DFT results

monoclinic ZrO2 (P21/c), Al on Zr's site next to Ga on Zr's site, charge -1, spin 1/2, about C1 symmetry, nucleus: Zr with 7 O at 2.05 to 2.35 Å, 4.89 Å from the atom with the most spin
functional: HSE06
remark: this charge is never the stable one; the isotropic part is numerically unsure by about 3 MHz; the isotropic part lacks core polarization
smallest-magnitude principal value of the ⁹¹Zr hyperfine tensor: -1.92 MHz
⁹¹Zr principal hyperfine coupling constant of intermediate magnitude: -1.97 MHz
⁹¹Zr hyperfine interaction tensor eigenvalue of greatest magnitude: -3.15 MHz